compound & space group & case & theory & remark & result \\
\hline
amorphous ternary oxide containing gallium and zinc in a mole ratio of 1 to 5 & - & Ga atom (neighbours O at 1.86, 1.92 and 2.05 Å; H at 1.71 Å; nearest metal Ga at 2.58 Å; 1.43 Å from the defect) at an O vacancy holding one H (charge -1; as H on metal; the missing O was bonded to 2 Ga and 1 Zn; nearest metals Ga at 1.4 Å, Ga at 1.6 Å, Zn at 1.7 Å, Zn at 3.2 Å and Zn at 3.3 Å) & LAK ΔSCF on r2SCAN geometries & not checked against measurements; a learned potential made the glass; it may ionize in a larger cell; metals trap two of the electrons, and in HSE06 such forms are almost never as stable as charge +1; without the cell's charged background, about 0.2 eV higher per unit of positive charge & core-level Ga 2p binding-energy shift (relative to its element's mean in the defect-free film) -0.37 eV \\
amorphous In-Ga oxide (In:Ga = 3:1) & - & In atom (bonded to 5 O and 1 H; to 6 O without the defect; 2.32 Å from the defect) at an O vacancy holding one H (charge +1; as H on metal; the missing O was bonded to 3 In and 1 Ga; nearest metals Ga at 1.8 Å, In at 2.2 Å, In at 2.3 Å, In at 2.8 Å and Ga at 3.4 Å) & LAK on r2SCAN geometries & such values missed their lab check, which had only other elements; a learned potential made the glass & quadrupole coupling C_Q of ¹¹⁵In 182 MHz \\
hafnium zirconate & Pc, #7 & F–W complex (F$_{O}$–W$_{Hf}$), polar orthorhombic phase, Hf and Zr in alternate (001) planes, charge -1, spin 1, on the O site with 2 Hf and 1 Zr at a mean 2.11 Å, about C1 symmetry, nucleus: O with 2 Zr at 1.99 to 2.10 Å and 1 W at 2.06 Å, 2.06 Å from the atom with the most spin & r2SCAN on HSE06 geometries & the sign means little, as η is near 1 & quadrupole coupling eQVzz/h of ¹⁷O -1.71 MHz \\
InCl$_{3}$ + Ga(CH$_{3}$)$_{3}$ → In(CH$_{3}$)Cl$_{2}$ + Ga(CH$_{3}$)$_{2}$Cl (gas-phase ligand exchange) & - & - & PW6B95-D3(BJ)//ωB97X-D3(BJ) & not checked against measurements & reaction enthalpy at 298 K -51.5 kJ/mol \\
amorphous ternary oxide containing indium and gallium in a mole ratio of 1 to 1 & - & O atom (neighbours In at 2.09 Å (which has 5 O), In at 2.10 Å (6 O), In at 2.16 Å (5 O)), pristine, quenched model 5, 1 eV broadening, energies calibrated against the measured ZnO peak & r2SCAN with a full core hole & such values missed their lab check; a learned potential made the glass & onset of the O K-edge absorption (where the cross-section reaches 0.25 Mb) 531.11 eV; centroid of the O K-edge absorption (over 528 to 548 eV) 538.39 eV; peak energy of the O K-edge absorption (1st of 4 peaks) 532.3 eV; peak energy of the O K-edge absorption (2nd of 4 peaks) 536.2 eV; peak energy of the O K-edge absorption (3rd of 4 peaks) 538.8 eV; peak energy of the O K-edge absorption (4th of 4 peaks) 546.0 eV \\
the reaction 5/2 [Al(N(CH3)2)3]2(g) + ZrCpCl3(g) → ZrAl3(s) + AlCp(g) + AlCl3(g) + 15 CH3NCH2(g) + 15/2 H2(g) & - & - & RPBE//rev-vdW-DF2 & this method missed its lab check, putting depositions too far uphill & electronic reaction energy 20.83 eV; reaction free energy with each gas at 1 bar (200 °C) 2.31 eV; reaction free energy with each gas at 1 bar (300 °C) -0.94 eV; reaction free energy with each gas at 1 bar (400 °C) -4.20 eV \\
4H-SiC(0001) with one H on each top Si atom & - & recoil ejection of C from the surface, kicked atom C (4 C-Si bonds to the surface, height 2.10 Å below the highest atom), launched at 50° to the outward surface normal, azimuth random among open directions, cell area 0.98 nm², 0 K & r2SCAN molecular dynamics & not checked against measurements & outward kinetic energy left to the C once it has escaped (estimated after a recoil of 21.06 eV) 0.78 eV; outward kinetic energy left to the C once it has escaped (estimated after a recoil of 29.28 eV) 4.97 eV \\
hafnium monocarbide & Fm$\bar{3}$m, #225 & cobalt impurity atoms dissolved, Δμ$_{i}$ ≤ 0 and vacancy E$_{f}$ ≥ 0 as the only bounds on the rich limits, no limits from other compounds & optB86b-vdW on r2SCAN geometries & the same calculation in r2SCAN missed its lab check; this route is in doubt & equilibrium activation energy of diffusion by Hf vacancies, from its most stable site (Hf-rich) 12.29 eV; equilibrium activation energy of diffusion by C vacancies, from its most stable site (Hf-rich) 2.17 eV; equilibrium activation energy of diffusion by Hf vacancies, from its most stable site (C-rich) 9.47 eV; equilibrium activation energy of diffusion by C vacancies, from its most stable site (C-rich) 5.02 eV \\
amorphous ternary oxide containing indium and zinc in a mole ratio of 2 to 1 & - & O atom (bonded to 2 In and 2 Zn; 3.22 Å from the defect) at an O vacancy (charge +2; the missing O was bonded to 2 In and 1 Zn; nearest metals In at 2.1 Å, Zn at 2.4 Å, In at 3.0 Å, Zn at 3.0 Å and In at 3.2 Å) & DFT (r2SCAN) & not checked against measurements; a learned potential made the glass; includes a lasting rearrangement of the glass; without the cell's charged background, about 0.2 eV higher per unit of positive charge; with the core hole its sign may differ & initial-state O 1s binding-energy shift (relative to its element's mean in the defect-free film) 0.15 eV; initial-state O 1s binding-energy shift (relative to the same atom without the defect) -0.02 eV \\
H-free amorphous silicon oxycarbide with 9 at.% C (Si$_{42}$C$_{10}$O$_{64}$ model) & - & reaction Si-C + H2S → Si-SH + H-C of one molecule with one Si-C bond, reactive Si–C bond of 1.97 Å, one chosen for a low product, attacked Si bound to 3 O and 1 C, leaving C bound to 4 Si, angles 100°, 110° and 111° to the bond & r2SCAN on r2SCAN+rVV10 geometries & the same calculation in r2SCAN+rVV10 missed its lab check on reaction energies; the glass is a bond-switching model & reaction energy (from the free gas and the empty glass, negative if favourable) -1.79 eV \\
O interstitial near the amorphous HfO$_{2}$/amorphous In$_{3}$GaZn$_{2}$O$_{8}$ interface & - & in amorphous HfO$_{2}$, 0.8 Å from interface 2, coordinated by 3 Hf and 1 Zn in charge state 0 and by 3 Hf and 1 Zn in charge state -2 & hybrid DFT (HSE06) & one site in one model; a metastable level; this method missed its lab check; includes rebonding & mass-weighted displacement ΔQ between the charge states (0/-1) 13.3 amu^½ Å \\
amorphous ternary oxide containing indium and gallium in a mole ratio of 1 to 5 & - & O atom (of a hydroxyl; neighbours Ga at 1.93 Å (which has 4 O), In at 2.16 Å (6 O); H at 0.979 Å; 0.98 Å from the defect) at interstitial H (charge -1; as a hydroxyl; nearest metals In at 2.5 Å, Ga at 2.6 Å, Ga at 2.6 Å, In at 3.0 Å and Ga at 3.2 Å) & HSE06 ΔSCF on r2SCAN geometries & a learned potential made the glass; metals trap two of the electrons, and in HSE06 such forms are almost never as stable as charge +1; without the cell's charged background, about 0.2 eV higher per unit of positive charge & core-level O 1s binding-energy shift (relative to its element's mean in the defect-free film) 0.89 eV \\
the reaction N2H4* → NH2NH* + H* on Mo(321) precovered with 2.4 (Cp) per nm² & - & 1.67 nm² cell & harmonic transition-state theory on RPBE//rev-vdW-DF2 & the layer has a lower arrangement that the search missed & log10 of the forward rate constant in s⁻¹ (200 °C) 9.5; log10 of the forward rate constant in s⁻¹ (300 °C) 10.1; log10 of the forward rate constant in s⁻¹ (400 °C) 10.5; log10 of the backward rate constant in s⁻¹ (300 °C, per site at unit coverages) 2.6 \\
aluminium nitride & - & W atom occupying an Al lattice site (W$_{Al}$), charge +2, spin 1/2, about Cs symmetry, nucleus: N with 1 W at 1.94 Å and 3 Al at 1.94 to 1.95 Å, 1.94 Å from the atom with the most spin & PBEsol on HSE06 geometries & - & isotropic ¹⁴N hyperfine coupling a -1.53 MHz; axial ¹⁴N hyperfine coupling b (A∥ = a + 2b) 3.42 MHz; quadrupole coupling eQVzz/h of ¹⁴N -0.75 MHz; net spin on the atom (in its Voronoi cell) 0.073 electrons \\
pristine β-Si$_{3}$N$_{4}$(0001) & - & surface N atom (bonded to 2 Si, and to Zr of the adsorbate; 0.2 Å below the adsorbate-free surface's top heavy atom; one of 3 alike) beside intact adsorbed Zr(NEtMe)4, surface concentration Γ = 0.67 nm⁻² & r2SCAN+rVV10 & the surface is metastable, as it has a lower form; partly dissociated, with a bond stretched by over 18% & shortest bond length N-Si 1.68 Å; longest bond length N-Si 1.74 Å; bond length N-Zr (to the adsorbate) 2.39 Å \\
single Cl atom inserted into amorphous W$_{36}$Si$_{14}$N$_{50}$ & - & gas-phase Cl$_{2}$ in equilibrium with the half-filled most stable site, ideal-gas approximation, mean over simulation cells & DFT (r2SCAN) & not checked against measurements; a cell of the glass isn't fully settled; a site's energy may be too low, if the glass itself settled; a most stable site has a host atom moved to another place, and a lower one may have been missed; a learned potential made the glass & log10 of the gas pressure in bar (25 °C) -35.4; log10 of the gas pressure in bar (100 °C) -26.4; log10 of the gas pressure in bar (400 °C) -10.7 \\
hexagonal La2O3 & P-3m1 & Cu on La's site, charge -1, spin 1/2, about Cs symmetry, nucleus: La with 7 O at 2.36 to 2.82 Å, 4.03 Å from the atom with the most spin, mean of 2 alike & r2SCAN on HSE06 geometries & - & net spin on the atom (in its Voronoi cell) 0.004 electrons \\
a Si dangling bond (backed by two Si and one O) with added OH near the interface of Al2O3 on Si(001) & - & 0.6 Å into the Si from interface 1, the upper (001) face of Si against Al2O3 & HISS & one site in one model; the site was built around H, so may be tight; a lower structure may be missing; not checked against measurements & passivation reaction energy (negative if exothermic) exchanging atoms with O2 molecules and H2 molecules (Fermi level at mid-gap of Si) -4.82 eV; passivation reaction energy (negative if exothermic) from H2O, releasing 1/2 H2 (Fermi level at mid-gap of Si) -2.06 eV \\
niobium disilicide & P6$_{2}$22, #180 & Al interstitial migration & optB86b-vdW on r2SCAN geometries & not checked against measurements & migration barrier (in all three dimensions) 0.70 eV; solution energy at the highest saddle (against bulk Al) 4.00 eV \\
elemental silicon & - & Pt–Zn complex (Pt$_{Si}$–Zn$_{Si}$), charge -1, spin 1/2, about Cs symmetry, nucleus: Pt with 3 Si at 2.32 to 2.34 Å and 1 Zn at 2.54 Å, part of the defect and with the most spin & DD-PBE0 on HSE06 geometries & transition-metal guests' couplings missed their lab check; sensitive to the k-mesh; much of the isotropic part may be the PAW potential's error; rough, as it's sensitive to the k-mesh; the orbital term is left out, and may be large & isotropic ¹⁹⁵Pt hyperfine coupling a -234 MHz \\
monoclinic ZrO2 & P21/c & N on O's site next to Sr on Zr's site, charge +2, spin 1/2, on the O site with 3 Zr at a mean 2.09 Å, about C1 symmetry, nucleus: Zr with 7 O at 2.01 to 2.35 Å, 3.15 Å from the atom with the most spin & hybrid DFT (HSE06) & the isotropic part lacks core polarization & axial ⁹¹Zr hyperfine coupling b (A∥ = a + 2b) -2.21 MHz \\
amorphous In-Zn oxide (In:Zn = 1:3) & - & O atom (bonded to 2 In and 1 Zn; 3.08 Å from the defect) at an O vacancy with one H 3.9 Å away (charge -1; as H on metal; the missing O was bonded to 1 In and 3 Zn; the metals nearest to the vacant site are Zn at 1.5 Å, Zn at 1.7 Å, Zn at 1.8 Å, Zn at 2.6 Å and Zn at 2.9 Å) & DFT (r2SCAN) & not checked against measurements; a learned potential made the glass; metals trap two of the electrons, and in HSE06 such forms are almost never as stable as charge +1; without the cell's charged background, about 0.2 eV higher per unit of positive charge; with the core hole its sign may differ & initial-state O 1s binding-energy shift (relative to its element's mean in the defect-free film) -0.53 eV; initial-state O 1s binding-energy shift (relative to the same atom without the defect) -0.05 eV \\
boron nitride & F$\bar{4}$3m, #216 & decohesion between adjacent (111) planes, interlayer spacing 1.56 Å at the cut, B termination on one face and N on the other & DFT (r2SCAN) & not checked against measurements & peak traction (in rigid separation) 100.2 GPa; opening at the peak traction 0.5 Å \\
amorphous ternary oxide containing indium and gallium in a mole ratio of 2 to 1 & - & O atom (bonded to 1 In and 2 Ga; 3.96 Å from the defect) at interstitial H (charge +1; as a hydroxyl; nearest metals Ga at 2.6 Å, In at 2.7 Å, In at 2.8 Å, In at 2.8 Å and Ga at 3.1 Å) & LAK on r2SCAN geometries & such values missed their lab check; a learned potential made the glass & quadrupole coupling C_Q of ¹⁷O 2.92 MHz \\